Calculated properties

Task: estimate the GGA-PBEsol result for MgCoGa<sub>2</sub> (space group P2<sub>1</sub>/c).
Answer: theoretical E<sub>g</sub> 0.00 eV

Task: estimate the r²SCAN+rVV10 result for P4S9 (space group P21/c).
Answer: theoretical E<sub>g</sub> 2.79 eV

Task: estimate the TASK result for ordered Mg<sub>0.75</sub>Zn<sub>0.25</sub>S (space group P-43m).
Answer: theoretical E<sub>g</sub> 4.85 eV

Task: estimate the HSE result for Ba<sub>2</sub>AsCl (space group R-3m).
Answer: theoretical E<sub>g</sub> 1.73 eV